{"compound": "LaCoI", "space_group": "#164", "method": "r²SCAN+rVV10", "remark": "the magnetic order is undecided", "magnetic moment [μB per atom]": 0.38}
{"compound": "Cs2Ag2SnTe4", "space_group": "#132", "method": "DFT (PBE)", "magnetic moment [μB per atom]": 0.00}
{"compound": "(C3H4N2)(C2N2S4)", "space_group": "#1", "method": "r²SCAN+D3", "magnetic moment [μB per atom]": 0.00}
{"compound": "La9Co", "space_group": "#164", "method": "DFT (r2SCAN)", "magnetic moment [μB per atom]": 0.17}
{"compound": "Ni2GaO4", "space_group": "Fd-3m", "method": "DFT (r2SCAN)", "magnetic moment [μB per atom]": 0.43}
{"compound": "U2W2C3", "space_group": "#12", "method": "DFT (r2SCAN)", "magnetic moment [μB per atom]": 0.00}
{"compound": "RuBrCl7", "space_group": "P-1", "method": "r²SCAN+rVV10", "magnetic moment [μB per atom]": 0.00}
{"compound": "SrHg2F6", "space_group": "#71", "method": "r²SCAN+rVV10", "magnetic moment [μB per atom]": 0.00}
{"compound": "Sc2Zr3Si4", "space_group": "#14", "method": "DFT (r2SCAN)", "magnetic moment [μB per atom]": 0.00}
{"compound": "K2Mn2CrS4", "space_group": "#72", "method": "r²SCAN+rVV10", "magnetic moment [μB per atom]": 0.00}
{"compound": "CsAlTiO4", "space_group": "C2/m", "method": "r²SCAN+rVV10", "magnetic moment [μB per atom]": 0.00}
{"compound": "K2Cu8S7", "space_group": "#44", "method": "DFT (r2SCAN)", "magnetic moment [μB per atom]": 0.00}
{"compound": "Mg2PoTe", "space_group": "#55", "method": "r²SCAN+rVV10", "magnetic moment [μB per atom]": 0.00}
{"compound": "trinickel tellurate", "space_group": "#146", "method": "r²SCAN+rVV10", "magnetic moment [μB per atom]": 0.20}
{"compound": "Cu2ZrIn", "space_group": "#225", "method": "DFT (PBE)", "magnetic moment [μB per atom]": 0.00}
{"compound": "tin dichloride", "space_group": "#62", "method": "DFT (PBE)", "magnetic moment [μB per atom]": 0.00}
{"compound": "SrLuCuTe3", "space_group": "Pnma", "method": "hybrid DFT (HSE06)", "magnetic moment [μB per atom]": 0.00}
{"compound": "BiMnS2I", "space_group": "#160", "method": "r²SCAN+rVV10", "magnetic moment [μB per atom]": 0.00}
{"compound": "BaSrPt2As2", "space_group": "#164", "method": "DFT (r2SCAN)", "magnetic moment [μB per atom]": 0.00}
{"compound": "Ti6Ni16Si7 G-phase", "method": "DFT (r2SCAN)", "magnetic moment [μB per atom]": 0.00}
{"compound": "spinel cadmium indium oxide", "method": "r²SCAN+rVV10", "magnetic moment [μB per atom]": 0.00}
{"compound": "LiCuTiBr6", "space_group": "#1", "method": "HSEsol", "magnetic moment [μB per atom]": 0.00}
{"compound": "ErScPt2", "space_group": "#225", "method": "DFT (PBE)", "remark": "4f moments left out", "magnetic moment [μB per atom]": 0.00}
{"compound": "Ba3Sc2Cr2As2O5", "space_group": "#139", "method": "DFT (r2SCAN)", "magnetic moment [μB per atom]": 0.00}
{"compound": "Cs3Ho2F9", "space_group": "#194", "method": "hybrid DFT (HSE06)", "remark": "4f moments left out", "magnetic moment [μB per atom]": 0.00}
{"compound": "distrontium silicate", "space_group": "#62", "method": "DFT (r2SCAN)", "magnetic moment [μB per atom]": 0.00}
{"compound": "Hf2BN", "space_group": "#63", "method": "DFT (r2SCAN)", "magnetic moment [μB per atom]": 0.00}
{"compound": "Heusler Ni2MnGe", "space_group": "#225", "method": "r²SCAN+rVV10", "magnetic moment [μB per atom]": 1.08}
{"compound": "KAgNi2F6", "space_group": "#225", "method": "r²SCAN+U", "magnetic moment [μB per atom]": 0.00}
{"compound": "CaBe2AsP", "space_group": "#164", "method": "DFT (r2SCAN)", "magnetic moment [μB per atom]": 0.00}
{"compound": "ZnGaTiN3", "space_group": "#160", "method": "DFT (r2SCAN)", "magnetic moment [μB per atom]": 0.00}
{"compound": "Fe3InSnS2", "space_group": "#166", "method": "DFT (r2SCAN)", "magnetic moment [μB per atom]": 1.00}